Calculated properties

rev-vdW-DF2 gives In<sub>2</sub>Ga<sub>4</sub>Te<sub>5</sub>Se [Cm] a computed band gap E<sub>g</sub> of 0.53 eV.
HISS gives a Nb<sub>8</sub>Co(100) slab [I4/mmm] (4.8 Å thick film) a computed band gap E<sub>g</sub> of 0.00 eV.
HSE06@PBE predicts that antimonselite (Sb<sub>2</sub>Se<sub>3</sub>) has a computed band gap E<sub>g</sub> of 1.27 eV. Measurements on it find a band gap of 1.2 eV (orthorhombic, 0 K, approximate).
HSE06 hybrid DFT gives a (110) film of BaPdGa (~10 Å thick, indexed on the ordered crystal's axes, outermost Ba replaced by La) a computed band gap E<sub>g</sub> of 0.00 eV.
BEEF-vdW predicts that Ti<sub>5</sub>Si [R32] has a computed band gap E<sub>g</sub> of 0.00 eV.
DD-RSH-CAM gives In<sub>2</sub>Ga<sub>3</sub>P<sub>4</sub>As [Imm2] a computed band gap E<sub>g</sub> of 1.65 eV.
r2SCAN meta-GGA gives a 2H-AgAlO<sub>2</sub>(10-10) slab (7.5 Å thick film) a computed band gap E<sub>g</sub> of 1.48 eV. Experiment gives bulk AgAlO2 (orthorhombic β, Pna21) a band gap of 2.95 eV.
HSE06 hybrid DFT gives an ordered AgTe<sub>1.5</sub>S<sub>0.5</sub>(010) slab [Cc] (18.1 Å thick film) a computed band gap E<sub>g</sub> of 0.43 eV.
HSE12s predicts that a (100) film of Y<sub>4</sub>Al<sub>2</sub>O (ca. 11 Å thick, in the ordered crystal's own setting) has a computed band gap E<sub>g</sub> of 0.00 eV.
HSE06 hybrid DFT predicts that K<sub>2</sub>NaNbO<sub>4</sub> [I-4] has a computed band gap E<sub>g</sub> of 5.48 eV.
r2SCAN meta-GGA predicts that YbBr2 [Pnnm] (remark: doubtful: two programs disagree under PBEsol; 4f levels left out) has a computed band gap E<sub>g</sub> of 5.39 eV.
HISS predicts that a Mg<sub>3</sub>RhCu<sub>2</sub>(110) slab [P4/mmm] (8.9 Å thick film) has a computed band gap E<sub>g</sub> of 0.00 eV.
r2SCAN+D4 gives the (11-20) surface of CaMg5As4 [P-3m1] (8.6 Å film) a computed band gap E<sub>g</sub> of 1.39 eV.
HSE06 hybrid DFT predicts that a Ti<sub>2</sub>Ni<sub>2</sub>Sn(100) slab [P4<sub>2</sub>/mnm] (6.7 Å thick film) has a computed band gap E<sub>g</sub> of 0.00 eV.
HSE06 hybrid DFT gives an AgSnBi(11-20) slab [R-3m] (6.7 Å thick film) a computed band gap E<sub>g</sub> of 0.00 eV.
HSE12s predicts that a sheet of Nb<sub>3</sub>SBr<sub>7</sub> [P3m1] (1 monolayer) has a computed band gap E<sub>g</sub> of 1.64 eV.
r2SCAN meta-GGA gives a Ta<sub>6</sub>WC<sub>7</sub>(001) slab [C2/m] (13.9 Å thick film) a computed band gap E<sub>g</sub> of 0.00 eV.
DFT-LDA gives Ca3N2 [C2/m] a computed band gap E<sub>g</sub> of 1.45 eV. Measurements on Ca3N2 (α, anti-bixbyite, Ia-3) find a band gap of 1.55 eV.
r2SCAN meta-GGA predicts that the (110) surface of MgPd2Sb [Fm-3m] (9.1 Å film) has a computed band gap E<sub>g</sub> of 0.00 eV.
HSE06 hybrid DFT gives a (001) film of RhPtPd4 (about 13 Å thick (on the ordered crystal's own axes), with Ag for the outermost Pd) a computed band gap E<sub>g</sub> of 0.00 eV.
DFT (PBEsol) predicts that a (110) film of FeCoAl<sub>2</sub> (approximately 8 Å thick, with Ir on the outermost Co sites) has a computed band gap E<sub>g</sub> of 0.00 eV.
DFT (PBEsol) predicts that Pt<sub>4</sub>Cu<sub>3</sub>AgBi<sub>8</sub> [P-3m1] has a computed band gap E<sub>g</sub> of 0.00 eV.
HISS predicts that CoNiGe [Pmc2<sub>1</sub>] has a computed band gap E<sub>g</sub> of 0.00 eV.
DFT (PBEsol) predicts that In<sub>3</sub>Bi<sub>3</sub>Se<sub>3</sub>S<sub>5</sub> [P1] has a computed band gap E<sub>g</sub> of 0.00 eV.